Simulation summary

Within r2SCAN+D3(BJ), tetragonal Bi2OS2 (P4/nmm, no. 129) (+3% biaxial strain in the (110) plane, other dimensions held) (remark: without LO-TO splitting) is found to have a highest-frequency Γ mode without LO–TO splitting of 466 cm^-1.

rhombohedral HgGa4Sb4S (R3m, no. 160) (on the lattice of HgIn4Sb4S) was studied in PBEsol (remark: without LO-TO splitting), where its highest-frequency Γ mode without LO–TO splitting equals 276 cm^-1.

ThCr2Si2-type BaRh2As2 (I4/mmm, no. 139) was studied in PBEsol (remark: without LO-TO splitting), where its highest-frequency Γ mode without LO–TO splitting equals 254 cm^-1.

hexagonal TaWPt6 (P-6m2, no. 187) was studied in HSE06 (remark: without LO-TO splitting), where its highest-frequency Γ mode without LO–TO splitting equals 201 cm^-1.